- AlMe2Cl adsorbed on hydroxylated monoclinic HfO2(001), with 7.6 bridging OH per nm², coverage 0.95 per nm², intact: r2SCAN+rVV10 (remark: not checked against measurements) binding energy relative to ½ (Me2AlCl)2 in the gas phase (negative = more stable than the free molecule) -1.56 eV
- AlMe2Cl adsorbed on Si0.5Ge0.5(100)-(2×1), with one Cl on each dimer atom, coverage 0.82 per nm², intact: rev-vdW-DF2//r2SCAN+rVV10 (remark: not checked against measurements; one random arrangement of the alloy; at best metastable, as a reacted form is lower in r2SCAN+rVV10) binding energy relative to ½ (Me2AlCl)2 in the gas phase (negative = more stable than the free molecule) 0.17 eV
- AlCl3 on β-Si3N4(0001) with 6.0 Cl and 6.0 NH per nm², undissociated, 0.67 molecules/nm²: rev-vdW-DF2//r2SCAN+rVV10 (remark: not checked against measurements) binding energy relative to ½ Al$_2$Cl$_6$ (negative = more stable than ½ Al$_2$Cl$_6$) 0.21 eV
- one CO molecule on free-standing monolayer h-BN with a six-atom hole (one ring) whose 6 rim atoms each carry one H: RPBE-D3(0) on r2SCAN+rVV10 geometries (remark: r2SCAN+rVV10 missed its lab check on the few such cases measured) adsorption energy (in its physisorption well on the way out, negative if bound) -0.134 eV, adsorption energy (in its physisorption well on the way in, negative if bound) -0.121 eV